- Ru(0001) (clean), band of the Ti-Cl stretch of Cl bonded to Ti (mixed with the symmetric Ru-Ti stretch of Ti bonded to Cl and three Ru; one mode per cell) at the reacting site after the step TiCl2* → TiCl* + Cl* (earlier: TiCl4 dissociates at its bond to Cl, then the fragment gives Cl to the face), 1.0 nm² per periodic cell: PBEsol (remark: the product may have lower forms) mean length of the bonds involved in the stretch 2.230 Å
- alpha-cristobalite SiO2 (101) surface carrying 4.9 × 10¹⁴ single silanols/cm², band of the C-C stretch of CH bonded to two C and Hf (mixed with the bend of CH bonded to two C and Hf; the higher in wavenumber of 2 such; 4 modes per cell) at the reacting site after the step O-H* + HfCp2Cl2 → O-Hf(C5H5)2Cl* + HCl, 1.6 nm² per periodic cell: rev-vdW-DF2 (remark: the product may have lower forms) mean length of the bonds involved in the stretch 1.421 Å